trichlorine nitride [Cmc2₁] was studied in HSE06+D3, where its ΔH_f equals 0.4 eV per atom.